Calculated properties

compound & symmetry & case & theory & remark & result \\
\hline
amorphous In-Zn oxide (In:Zn = 5:1) & - & O atom (bonded to 3 In; 3.60 Å from the defect) at an O vacancy (charge +2; the missing O was bonded to 4 In; nearest metals In at 2.3 Å, In at 2.7 Å, In at 2.7 Å, In at 2.9 Å and In at 3.5 Å) & r2SCAN & not checked against measurements; a learned potential made the glass; includes a lasting rearrangement of the glass; without the cell's charged background, about 0.2 eV higher per unit of positive charge; with the core hole its sign may differ & initial-state oxygen 1s core-electron binding energy minus its mean value in the film without defects -0.27 eV; defect-induced initial-state shift in the O 1s binding energy of the same atom -0.05 eV \\
HF-induced Ge-H bond rupture in the Ge(SiH3)3-H cluster of SiGe, with H3O⁺, in water & - & direct mechanism with no adduct intermediate, 3 additional explicit waters, preformed etchant complex at 1 mol/L & PBE0-D3(BJ)/SMD//B3LYP-D4 & this method missed its lab check; the change with temperature is unreliable; ωB97M-V's barriers for Ge and SiGe are far above those from measured etch rates & log₁₀(k_TST/s⁻¹) per bond (80 °C, [preassociated etchant] = 1 M) -9.5 \\
a-HfO2 slab with a surface OH concentration of 6.7 per nm² & - & reaction O-AlCl2* + H2O → O-AlCl(OH)* + HCl (co-reactant's ligand exchange; following O-H* + AlCl3 → O-AlCl2* + HCl; the grafted Al is bonded to one O and one OH of the surface), simulation cell of area 1.19 nm² & r2SCAN+rVV10 & one patch of a glass that a learned potential made & new Al-O bond length in the product 1.71 angstrom \\
adsorbed SiH3Cl → adsorbed SiH3 + adsorbed Cl on Co/Si-terminated CoSi(100) bearing 0.6 iPr-dad ligands per nm² & - & 1.56 nm² cell, iPr-dad: 1,4-diisopropyl-1,4-diazabutadiene & harmonic transition-state theory on r2SCAN+rVV10//rev-vdW-DF2 & the same calculation in rev-vdW-DF2 missed its lab check on clean surfaces' barriers; the energy of spin polarization is rev-vdW-DF2's; the slab's lower magnetic state isn't used & log₁₀(k_−1/s⁻¹), reverse step, per site with θ = 1 for each reacting adsorbate, T = 300 °C 7.0 \\
bare Mo(110) & - & N atom (bonded to H, C and Si, and to Mo of the surface; one of 2 alike) of intact adsorbed SiH2(NHtBu)2, coverage 0.65 per nm² & r2SCAN on r2SCAN+rVV10 geometries & at best metastable, as a reacted form is lower & net Bader charge of the nitrogen atom in the ground state -1.51 e; Bader atomic charge q(N) in the core-hole final state, hole charge counted -1.38 e; extra electrons in the adsorbate's Bader volumes with the core hole relative to the ground state (overestimate of charge transfer) 0.61 \\
Si-N cleavage reaction in the SiN_x wet etch by aqueous H3PO4 (model cluster Si(OH)3-NHSiH3) & - & microsolvated by 4 extra waters, 1 mol/L etchant, associative route & ωB97M-V/SMD//B3LYP-D4 & this method missed its lab check; the change with temperature is unreliable; ωB97M-V's Si-N barriers are far below those from measured etch rates & Δ‡G at 80 °C (greatest increase from the reactants or any preceding local minimum) 49.8 kJ mol⁻¹; log10 of the Eyring rate constant per bond (s⁻¹) at 80 °C and 1 M etchant 5.5; Δ‡G at 160 °C (greatest increase from the reactants or any preceding local minimum) 66.3 kJ mol⁻¹; log10 of the Eyring rate constant per bond (s⁻¹) at 160 °C and 1 M etchant 5.0 \\
amorphous Ta2O5 with 4.7 OH groups per square nanometer & - & reaction O-Ti(NMe2)3* + H2O → O-Ti(NMe2)2(OH)* + HNMe2 (co-reactant's ligand exchange; following O-H* + Ti(NMe2)4 → O-Ti(NMe2)3* + HNMe2; the grafted Ti is bonded to two O and one OH of the surface), surface supercell of 1.27 nm² & r2SCAN+rVV10 & this method missed its lab check on barriers; a barrierless path may exist; a higher saddle may lie on the way; a lower path may exist; one patch of a glass that a learned potential made; other bonds change too; the path ends above the lowest product, and the step's own rise may be far lower & overall energy barrier including desorption (largest rise from any state to a later one) 0.74 eV \\
the reaction TaNI3* → TaI3* + N* on N-terminated ε-TaN(10-11) & - & - & r2SCAN+rVV10//rev-vdW-DF2 & the same calculation in rev-vdW-DF2 missed its lab check & energy barrier for the surface reaction from the adsorbed initial state 2.73 eV \\
anatase (TiO2) & - & Co on the Ti site, spin state with total moment 1 μB for defect charge 0 and 2 μB for defect charge -1, metastable form of the defect at charge -1 & HSE06 & the same atoms are lower as another defect; a lower electronic state was found; such barriers missed their lab check, and real ones can be far lower & classical electron capture barrier at charge 0 from the configuration coordinate diagram 0.50 eV; ΔEb for e⁻ capture (Marcus), initial charge state 0 0.41 eV \\
diamond cubic Si & Fd-3m & complex of the O interstitial and a substitutional Se dopant, charge +1, spin 1/2, about Cs symmetry, nucleus: Se with 4 Si at 2.43 to 2.59 Å, part of the defect, 2.59 Å from the atom with the most spin & DD-PBE0 on HSE06 geometries & probably depends on the cell's size & local spin population from Voronoi analysis 0.033 electrons \\
zinc-blende GaAs & F-43m & O on the As site, total spin moment of 1 μB in the 0 charge state and 0 μB in the -1 charge state & HISS & one charge is never the lowest (negative U); one vibration describes it poorly; from an extrapolated curve; such barriers missed their lab check, and real ones can be far lower & ΔEb for e⁻ capture (Marcus), initial charge state 0 0.02 eV; ΔEb for hole capture, q = -1 (classical, from potential energy curves along the configuration coordinate) 0.00 eV; activation barrier for capture of a hole at charge -1, Marcus model 0.03 eV \\
amorphous In-Ga mixed oxide with a molar In-to-Ga ratio of 3:1 & - & In atom (bonded to 5 O and 1 H; to 6 O without the defect; 2.26 Å from the defect) at an O vacancy holding one H (charge +1; as H on metal; the missing O was bonded to 4 In; nearest metals In at 1.9 Å, In at 2.3 Å, In at 2.6 Å, In at 2.8 Å and In at 3.3 Å) & r2SCAN & such values missed their lab check, which had only other elements; a learned potential made the glass; the sign means little, as η is near 1 & QCC C_Q for In-115 -268 MHz; asymmetry parameter η of the electric field gradient tensor 0.93 \\